DFT results

BiNi<sub>3</sub>Si<sub>5</sub> in P3m1, trigonal by SevenNet-0 (machine-learned potential) => volume 15 Å³/atom
H<sub>8</sub>N<sub>4</sub>RbSc in P4/n, tetragonal, on the lattice of RbH8AlN4 by PBEsol => mean electron effective mass 0.49 m_e
LaNaO<sub>6</sub>Sn<sub>2</sub> in Fm-3m, cubic, at 2.5 GPa by PBE => calculated smallest direct gap 1.506 eV
C<sub>2</sub>HfSi in R3m, rhombohedral by rSCAN (remark: doubtful) => hole mass (harmonic mean over directions) 1.322 m_e
AlBSb<sub>2</sub> in P-3m1, trigonal by PBEsol => density of states within about 0.2 eV of the Fermi level 0.389 states/eV per atom
LiNbO3-type MgO<sub>3</sub>Ti by HSE06 => calculated smallest direct gap 5.348 eV; vs experiment: MgO3Ti (R-3): band gap 3.7 eV (298 K)
ordered InP<sub>0.5</sub>Sb<sub>0.5</sub> in P-4m2, tetragonal, +3.6% shear strain between [100] and [001] by PBE0 => calculated band gap 0.9 eV
PdPt<sub>3</sub>Sn<sub>4</sub>Ti<sub>4</sub> in P-43m, cubic by PBEsol => formation energy -0.8 eV/atom
ordered GaSe<sub>0.5</sub>S<sub>0.5</sub> in P3m1, trigonal, +2% uniaxial strain along [1-100] by PBE+D3(BJ) => mean transverse strain -0.484 %
N<sub>3</sub>Nb<sub>2</sub>Ta in P-6m2, hexagonal, +1.5% biaxial strain in the (0001) plane by PET-OMat-S (machine-learned potential) => volume 11 Å³/atom
In8Se5S3 in Cm by LDA (remark: doubtful: it includes the strain energy of another functional's geometry) => formation energy -0.5 eV/atom
O<sub>10</sub>Ta<sub>3</sub>V in Pm, monoclinic by mBJ => calculated smallest direct gap 1.877 eV
GeSe<sub>6</sub>Sn<sub>2</sub> in P-31m, trigonal, +2.4% biaxial strain in the (0001) plane by LDA => lowest optical phonon at the zone centre (negative if imaginary) 52.41 cm⁻¹
ordered CdS<sub>0.5</sub>Se<sub>0.5</sub> in P-4m2, tetragonal by Stillinger-Weber (force field) => shear modulus (Hill average) 35.94 GPa, Young's modulus (Hill average) 89.14 GPa, elastic constant C11 107.6 GPa, elastic constant C12 26.48 GPa, elastic constant C13 37.36 GPa, elastic constant C33 96.96 GPa
ordered Al<sub>0.5</sub>Ga<sub>0.5</sub>As in Cm, monoclinic by PBEsol => volume 23 Å³/atom
MoTe<sub>4</sub>Ti in P-3m1, trigonal by LDA (VWN) => density of states within about 0.2 eV of the Fermi level 0.498 states/eV per atom